Si5Se7 (C2/m) was studied in HSE06 (remark: doubtful: it relaxed to a cell whose proportions differ from the given one's by over 8%), where its electronic density of states near the Fermi level (within about 0.4 eV) equals 0.137 states/eV per atom.
Fe₄AlGe₃ (Im3̄m) was studied in PBEsol+SOC, where its electronic density of states near the Fermi level (within about 0.4 eV) equals 0.646 states/eV per atom and its energy of mixing ΔE_mix (reference states: FeAl and FeGe, both in space group Pm3̄m) equals -41.71 meV per atom.
AlBiO₂ (C2/m) was studied in HSE06, where its electronic density of states near the Fermi level (within about 0.4 eV) equals 0.133 states/eV per atom.
Pd₂B (Pnnm) was studied in PBEsol, where its electronic density of states near the Fermi level (within about 0.4 eV) equals 0.267 states/eV per atom.
YZr₃Al₈ (P3m1) was studied in r2SCAN, where its electronic density of states near the Fermi level (within about 0.4 eV) equals 0.388 states/eV per atom.
Within WC, Si₃C (P3m1) (at 9 GPa) is found to have an electronic density of states near the Fermi level (within about 0.4 eV) of 0.302 states/eV per atom.
Within r2SCAN, ordered LaAgZn₀.₅Hg₀.₅Ga₂ (C222) is found to have an electronic density of states near the Fermi level (within about 0.4 eV) of 0.381 states/eV per atom, a highest zone-center phonon frequency of the computed cell of 230.3 cm^-1 and an energy of mixing ΔE_mix (reference states: LaAgZnGa₂ and LaAgHgGa₂, both in space group I4̄m2) of -2.633 meV per atom.
Lu6Pb3O2 (I4/mmm) was studied in HSE06, where its electronic density of states near the Fermi level (within about 0.4 eV) equals 0.399 states/eV per atom.
Nb4SeS3 (P-6m2) was studied in PBEsol, where its electronic density of states near the Fermi level (within about 0.4 eV) equals 0.566 states/eV per atom, its Hill-averaged shear modulus GH equals 99.82 GPa, its Young's modulus (Voigt–Reuss–Hill average) equals 253.5 GPa, its elastic constant C11 equals 276.6 GPa, its elastic constant C12 equals 117.4 GPa and its elastic constant C13 equals 128.7 GPa.
Y2Rh4AlGa3 (Amm2) was studied in LDA, where its electronic density of states near the Fermi level (within about 0.4 eV) equals 0.484 states/eV per atom.
Within WC, B1 titanium monocarbide is found to have an electronic density of states near the Fermi level (within about 0.4 eV) of 0.162 states/eV per atom.
PtAg₂Au (P4/mmm) was studied in PBEsol, where its electronic density of states near the Fermi level (within about 0.4 eV) equals 0.354 states/eV per atom and its highest zone-center phonon frequency of the computed cell equals 192.9 cm^-1.
Within PBEsol, In2Ni2BiSb (P-4m2) is found to have an electronic density of states near the Fermi level (within about 0.4 eV) of 0.442 states/eV per atom, a highest zone-center phonon frequency of the computed cell of 178.2 cm^-1 and an energy of mixing ΔE_mix (reference states: InNiSb and InNiBi, both in space group F4̄3m) of 0.851 meV per atom.
Within r2SCAN+D3(BJ), Pt5S3Se5Te2 (P3m1) (-3% biaxial strain in the (0001) plane) is found to have an electronic density of states near the Fermi level (within about 0.4 eV) of 0.203 states/eV per atom, an E_strain of 21.37 meV per atom and an average in-plane stress (tensile positive) of -5.278 GPa.
Within LAK, ordered LaW₂PbSi₀.₅Ge₀.₅C (I4mm) is found to have an electronic density of states near the Fermi level (within about 0.4 eV) of 0.412 states/eV per atom.
Within PBEsol, La4NiPt3Si4 (C2) (at 0.5 GPa) is found to have an electronic density of states near the Fermi level (within about 0.4 eV) of 0.703 states/eV per atom.